Simulation summary

Cs2H2SeS (space group Pm, No. 6) by HSE (remark: doubtful: it includes the strain energy of another functional's geometry) -> energy of mixing from CsHS and CsHSe in the P21/m structure 2.609 meV/atom